Simulation summary

| compound | space group | system | functional | remark | E_f [eV per atom] | experiment |
|---|---|---|---|---|---|---|
| Pt2SSe3 | P3m1 | - | r²SCAN+D3(BJ)+SOC | doubtful: it includes the strain energy of another functional's geometry | -0.43 | - |
| tetragonal Sr-Al compound SrAl₄ | I4/mmm, #139 | - | PBEsol | - | -0.22 | - |
| Ge6SSe2Te3 | C2/m | - | PBEsol | - | -0.15 | - |
| Sr2TiHfO6 | P4/mmm | - | PBE | doubtful: it includes the strain energy of another functional's geometry | -3.18 | - |
| hexagonal Ni-Co-Al compound Ni₃Co₃Al₂ | P6̄m2, #187 | - | vdW-DF2 | - | -0.29 | - |
| cubic Ni₅ZnO₈ (nickel zinc oxide) | F4̄3m, #216 | - | PBE+U | - | -1.13 | - |
| Sn3C2Ge | I-4m2 | - | PET-MAD-S 1.6 (machine-learned potential) | - | 0.66 | - |
| orthorhombic NiGe | - | - | LDA | doubtful: it includes the strain energy of another functional's geometry | -0.38 | - |
| rhombohedral Mn-Co-Ni compound MnCoNi₆ | R3̄m, #166 | - | LDA | doubtful: it includes the strain energy of another functional's geometry | 0.12 | - |
| Ca2OsO4 | Cmce | - | r2SCAN | - | -2.29 | - |
| monoclinic CuPO₂H₂ | C2/m, #12 | - | MACE-MPA-0+D3(BJ) (machine-learned potential) | - | -0.84 | - |
| hexagonal Ba₂Ag₂CSe | P6̄m2, #187 | - | TPSS | doubtful: it includes the strain energy of another functional's geometry | -0.09 | - |
| cubic LiGaC (lithium gallium carbide) | F4̄3m, #216 | - | BLYP | - | 0.04 | - |
| tetragonal Ba₂TiFeO₆ (barium titanium iron oxide) | P4/mmm, #123 | - | PBEsol | - | -2.62 | - |
| monoclinic CdCrMnO₄ (cadmium chromium manganese oxide) | C2/c, #15 | - | PBEsol | - | -1.65 | - |
| tetragonal Mn-Fe compound MnFe₃ | P4/mmm, #123 | - | PBEsol | - | 0.05 | - |
| FeSi-type RuGe | - | - | BLYP | - | -0.08 | - |
| trigonal Zn₃S₂Te | P3m1, #156 | - | LDA | - | -0.66 | - |
| orthorhombic MoTeO₆ | Pmn2₁, #31 | - | rev-vdW-DF2 | - | -1.36 | - |
| monoclinic CoPtNi₂Si₄ (cobalt platinum nickel silicide) | Pm, #6 | - | SevenNet-l3i5 (machine-learned potential) | - | -0.57 | - |
| YPb2 | P6/mmm | - | PET-MAD-S 1.6 (machine-learned potential) | - | -0.30 | YPb2 (phase not stated): formation enthalpy = -111.7 kJ/mol (direct isoperibol calorimetry) |
| trigonal Ag-Cu-Sn compound AgCuSn₂ | P3m1, #156 | - | MACE-MPA-0 (machine-learned potential) | - | 0.01 | - |
| orthorhombic Tl₂InI₃ (thallium indium iodide) | Cmmm, #65 | - | LDA | doubtful: it includes the strain energy of another functional's geometry | -0.73 | - |
| monoclinic RbH₂PO₄ | P2₁/c, #14 | - | PBE | - | -1.83 | RbH2PO4 (I-42d): formation enthalpy = -1562.9 kJ/mol (298 K) |
| hexagonal Cu-Sn-Bi compound Cu₂SnBi | P6̄m2, #187 | - | r2SCAN | - | 0.09 | - |
| AgNO3 | R3m | - | WC | - | -0.25 | AgNO3 (Pbca): formation enthalpy = -124.4 kJ/mol (298 K) |
| Cs2HBr | P4/mmm | - | PBE | - | -0.95 | - |
| cubic Mo-Os-Al compound MoOs₂Al | Fm3̄m, #225 | - | LDA | - | -0.14 | - |
| CoNiGeSi | Pmn21 | - | PBE | doubtful: it includes the strain energy of another functional's geometry | -0.32 | - |
| orthorhombic ordered Hf₀.₅Zr₀.₅VSi₂ | Pmm2, #25 | - | r2SCAN | - | -0.45 | - |
| WZrS₃Se | - | sheet | LDA | doubtful: it includes the strain energy of another functional's geometry | -1.05 | - |
| monoclinic In₂BiSbTe₄ | C2/m, #12 | - | PBEsol | - | -0.20 | - |